Computed values

At the DFT (r2SCAN) level, β-NaFeO2-type magnesium silicon nitride shows a phonon thermal conductivity κph in the direction where it is highest, from the Boltzmann equation with r2SCAN at 300 K of 60.91 W m⁻¹ K⁻¹.